HSE06 + spin-orbit coupling predicts that holes in the valence band of chalcopyrite copper gallium sulfide (space group I-42d) has a S (600 K, doping 1e+18 cm⁻³) of 666 μV/K, a S (600 K, doping 1e+19 cm⁻³) of 469 μV/K, a S (600 K, doping 1e+20 cm⁻³) of 282 μV/K and a S (600 K, doping 1e+21 cm⁻³) of 127 μV/K.
r2SCAN + spin-orbit coupling gives Ba2ZrTaS6 (space group P21/c) (remark: The undoped crystal's own electrons and holes change the coefficient by 10 μV/K or more up to 10²¹ per cm³ at 300 K, up to 10²¹ at 600 K and up to 10²¹ at 900 K, and the second set's often at heavier doping and lower temperature too. Those values, of which some even have their sign reversed, hang on the overlap, and on giving electrons and holes the same relaxation time. r2SCAN can close a real gap. HSE06 gives these bands no gap) an intrinsic electron or hole concentration at 300 K of 1.8e+21 cm^-3, an intrinsic electron or hole concentration at 600 K of 1.8e+21 cm^-3 and an intrinsic electron or hole concentration at 900 K of 1.9e+21 cm^-3.
DFT-r2SCAN predicts that IrTaO4 (space group I41md) (for T = 300 K) has a 50% quantile of the κL-weighted phonon frequency distribution for a 100 nm grain size of 104 1/cm and a 90% quantile of the κL-weighted phonon frequency distribution for a 100 nm grain size of 253 1/cm.
DFT-r2SCAN predicts that Ba3ZnPtO6 (space group R-3c) has a high-frequency edge of the phonon DOS of 609 1/cm, a highest LO phonon frequency at Γ of 609 1/cm, a ⟨ωph⟩ of 264 1/cm, a first-moment Debye temperature of 506 K, a max. phononic bandgap width of 44 1/cm and a vibrational energy at 0 K of 49.1 meV atom⁻¹.